Within r2SCAN+rVV10, Zn2TeSe (P-4m2) is found to have an energy of mixing ΔE_mix (reference states: ZnSe and ZnTe, both in space group F-43m) of 24.26 meV/atom.